Task: estimate the DFT-r2SCAN result for Cu2ZnSbS4 (I-42m, tetragonal).
Answer: Zn quadrupolar coupling magnitude 2.87 MHz, frequency of the uppermost Zn NQR line 0.861 MHz, electric field gradient (EFG) Vzz at antimony nuclei 3.21 ×10²¹ V/m², quadrupole asymmetry parameter for antimony 0.00, Sb quadrupolar coupling magnitude 42.1 MHz and frequency of the uppermost Sb NQR line 12.6 MHz

Task: estimate the DFT-r2SCAN result for the lanthanum palladium silver silicide LaPdAgSi2 (I-4m2, tetragonal).
Answer: Pd quadrupolar coupling magnitude 9.93 MHz, frequency of the uppermost Pd NQR line 2.98 MHz, electric field gradient (EFG) Vzz at silver nuclei -0.43 ×10²¹ V/m², quadrupole asymmetry parameter for silver 0.00, electric field gradient (EFG) Vzz at silicon nuclei 1.04 ×10²¹ V/m² and quadrupole asymmetry parameter for silicon 0.18

Q: What does DFT-r2SCAN give for the Cr-Cu-Al compound CrCuAl2 (P4/mmm, tetragonal)?
A: The Cu quadrupolar coupling magnitude is 2.53 MHz, the frequency of the uppermost Cu NQR line is 1.27 MHz and the electric field gradient (EFG) Vzz at aluminum nuclei is -0.02 ×10²¹ V/m².

Task: estimate the DFT-r2SCAN result for the strontium calcium palladium boride Sr2CaPd7B2 (R-3m, rhombohedral).
Answer: Ca quadrupolar coupling magnitude 3.95 MHz, frequency of the uppermost Ca NQR line 0.846 MHz, electric field gradient (EFG) Vzz at boron nuclei -0.55 ×10²¹ V/m², quadrupole asymmetry parameter for boron 0.00, B quadrupolar coupling magnitude 0.537 MHz and frequency of the uppermost B NQR line 0.268 MHz

Q: What does DFT-r2SCAN give for the sodium chromium protactinium sulfide Na2Cr2PaS6 (C2/m, monoclinic)?
A: The Cr quadrupolar coupling magnitude is 4.62 MHz and the frequency of the uppermost Cr NQR line is 2.35 MHz.

Task: estimate the DFT-r2SCAN result for the barium cobalt palladium nitride Ba2CoPdN (P4/mmm, tetragonal).
Answer: Co quadrupolar coupling magnitude 18.2 MHz, frequency of the uppermost Co NQR line 3.90 MHz, electric field gradient (EFG) Vzz at nitrogen nuclei -2.44 ×10²¹ V/m², quadrupole asymmetry parameter for nitrogen 0.02, N quadrupolar coupling magnitude 1.21 MHz and frequency of the uppermost N NQR line 0.911 MHz

Q: What does r²SCAN+rVV10 give for NaSr2LaSe4 (P2/m)?
A: The La quadrupolar coupling magnitude is 29.9 MHz and the frequency of the uppermost La NQR line is 6.34 MHz.

Task: estimate the DFT-r2SCAN result for Sr2ScSbO6 (I4/m).
Answer: Sc quadrupolar coupling magnitude 1.10 MHz, frequency of the uppermost Sc NQR line 0.235 MHz, electric field gradient (EFG) Vzz at antimony nuclei 0.82 ×10²¹ V/m², quadrupole asymmetry parameter for antimony 0.00, Sb quadrupolar coupling magnitude 10.8 MHz and frequency of the uppermost Sb NQR line 3.24 MHz

Task: estimate the DFT-r2SCAN result for the hafnium titanium phosphide HfTi2P (Cmcm, orthorhombic).
Answer: Ti quadrupolar coupling magnitude 10.9 MHz, frequency of the uppermost Ti NQR line 2.16 MHz, electric field gradient (EFG) Vzz at phosphorus nuclei 1.27 ×10²¹ V/m² and quadrupole asymmetry parameter for phosphorus 0.66

Task: estimate the r²SCAN+rVV10 result for BaAuSbSe3 (P21/m, monoclinic).
Answer: Sb quadrupolar coupling magnitude 82.7 MHz and frequency of the uppermost Sb NQR line 24.4 MHz

Q: What does DFT-r2SCAN give for Y3Mg3IrCuAl (P-6)?
A: The Al quadrupolar coupling magnitude is 6.49 MHz and the frequency of the uppermost Al NQR line is 1.95 MHz.

Q: What does DFT-r2SCAN give for the Sc-Hf-Ga compound Sc2HfGa (P4/mmm, tetragonal)?
A: The Hf quadrupolar coupling magnitude is 933 MHz, the frequency of the uppermost Hf NQR line is 200 MHz, the electric field gradient (EFG) Vzz at gallium nuclei is -4.05 ×10²¹ V/m², the quadrupole asymmetry parameter for gallium is 0.00, the Ga quadrupolar coupling magnitude is 16.7 MHz and the frequency of the uppermost Ga NQR line is 8.37 MHz.